DFT results

We ran HSE06 on a Si dangling bond (backed by two Si and one O) with P in place of the Si near the interface of Al2O3 on Si(001) (0.6 Å deep in Si, interface 2, bottom Si(001)/Al2O3 interface) (remark: one site in one model; this method missed its lab check) and found that its thermodynamic charge-state transition energy (0/-1) from the top of the silicon valence band is 0.06 eV and its thermodynamic charge-state transition energy (-1/-2) from the top of the silicon valence band is 0.90 eV.

We ran HSE06 on an O vacancy near an interface of the HfO2/SiO2/Si(001) stack (in amorphous HfO2, 1.6 Å from the first SiO2/HfO2 interface (interface 2), site coordinated by 3 Hf) (remark: one site in one model; one charge is only metastable; the glass itself may hold the carrier; the defect moves or rebonds away from this site; a lower structure may be missing; this method missed its lab check) and found that its thermodynamic charge-state transition energy (+2/+1) from the top of the silicon valence band is 1.59 eV, its EC − Et (+2/+1, Si) is -0.46 eV, its ε(+2/+1) − E_VBM, a-SiO2 is 5.09 eV, its thermodynamic transition level (+2/+1), energy below the conduction band minimum of amorphous SiO2 is 2.38 eV, its ε(+2/+1) − E_VBM, a-HfO2 is 4.78 eV and its thermodynamic transition level (+2/+1), energy below the conduction band minimum of amorphous HfO2 is 0.77 eV.